Simulation summary

Au2SiSb5Se6 [Cm], far pair / DFT (PBEsol) / lattice constant a 22.21 Å / lattice constant b 7.814 Å / lattice constant c 8.095 Å / shortest distance between the two Si atoms 5.108 Å